Calculated properties

Compound	Space group	System	Theory	Result
ScRh2CoC	P4/mmm	Ni substituting for Co, 1 in 6	PBEsol	unit-cell parameter a 4.061 Å; cell parameter along the c axis 3.762 Å; average bond length at the dopant site (2 nearest neighbors) 1.905 Å; relative change in volume per atom 0.239 %
CuAl2-type Ta2Ni	I4/mcm	-	EAM (force field)	elastic stiffness coefficient c44 56.11 GPa; Hill-averaged Poisson ratio 0.361; longitudinal acoustic velocity (polycrystalline average) 3.921 km/s; speed of sound (shear waves, polycrystal) 1.830 km/s; Debye temperature derived from elastic moduli 246.4 K